At the r2SCAN's harmonic phonons level, orthorhombic LiGaS$_{2}$ shows a zero-point correction to E$_{g}$ from r2SCAN phonons, excluding lattice expansion of -212 meV and a band gap renormalization at 300 K (fixed lattice, r2SCAN phonons) of -394 meV.